DFT results

amorphous mixed oxide of indium, gallium and zinc in the atomic proportions 4:2:3, Zn atom (bonded to 4 O; 2.72 Å from the defect) at an O vacancy holding one H (charge -1; as H on metal; the missing O was bonded to 3 In; nearest metals In at 1.4 Å, In at 2.1 Å, In at 2.3 Å, Zn at 2.9 Å and Zn at 3.3 Å) by HSE06 on r2SCAN geometries (remark: such values missed their lab check; a learned potential made the glass; it may ionize in a larger cell; metals trap two of the electrons, and in HSE06 such forms are almost never as stable as charge +1) → ⁶⁷Zn quadrupolar coupling constant C_Q -18.8 MHz